Calculated properties

formula  space group  system  method  p-orbital spin population in the atom's PAW sphere [electrons]
MgO  Fm-3m  N on O's site next to a vacancy of Mg, charge -1, spin 1, about C2v symmetry, nucleus: N with 5 Mg at 2.19 to 2.24 Å, part of the defect and with the most spin  HSE06  1.070